| formula | method | remark | rate per path of hopping in the second easiest direction (25 °C) [s⁻¹] | rate per path of hopping in the second easiest direction (100 °C) [s⁻¹] | rate per path of hopping in the second easiest direction (250 °C) [s⁻¹] | rate per path of hopping in the second easiest direction (400 °C) [s⁻¹] |
|---|---|---|---|---|---|---|
| single Os atom adsorbed on clean AlN(10-10) | transition-state theory on PBEsol with r²SCAN+rVV10's prefactor | the same calculation in r2SCAN+rVV10 missed its lab check on barriers; assumes that the spin changes freely along the path; functionals disagree on its spin | 7.2e-22 | 4.9e-15 | 3e-07 | 0.0062 |
| one adsorbed Cr atom on an W(100) substrate | transition-state theory on r²SCAN+rVV10 | this method missed its lab check on barriers; functionals disagree on its spin; the slab's magnetism may be an artefact | 0.0072 | 7.2 | 19000 | 1.5e+06 |
| single Au adatom on 3% biaxially tensile-strained Cu(110) | transition-state theory on RPBE with r²SCAN+rVV10's prefactor | not checked against measurements | 0.014 | 9.7 | 17000 | 1e+06 |
| a single Au adatom on bare monoclinic ZrO2(-111) | transition-state theory on rev-vdW-DF2 with r²SCAN+rVV10's prefactor | the same calculation in r2SCAN+rVV10 missed its lab check on barriers | 150000 | 4.2e+06 | 1.9e+08 | 1.5e+09 |
| single Cr atom adsorbed on clean NiAl(110) | transition-state theory on rev-vdW-DF2 with r²SCAN+rVV10's prefactor | the same calculation in r2SCAN+rVV10 missed its lab check on barriers | 450000 | 9.8e+06 | 3.3e+08 | 2.3e+09 |